Calculated properties

Task: estimate the r2SCAN result for Co3Ir (space group Pm-3m).
Answer: intensity reflection coefficient at 450 nm 60 %, intensity reflection coefficient at 550 nm 66 %, intensity reflection coefficient at 633 nm 64 % and intensity reflection coefficient at 650 nm 65 %

Q: What does r²SCAN+rVV10 give for Tl2Ag2GeTe4 (space group Fmm2)?
A: The formation energy from the elements is -0.2 eV/atom.

Task: estimate the r2SCAN result for ordered W0.5Mo0.5B (space group I-4m2).
Answer: elastic constant C11 590 GPa, elastic constant C12 221 GPa, elastic constant C13 217 GPa, elastic constant C33 589 GPa, elastic constant C44 234 GPa and elastic constant C66 264 GPa

Task: estimate the r2SCAN result for Ag2HgIrF8 (space group P2/m).
Answer: spacing between the uppermost valence band and the next one of like spin 0.05 eV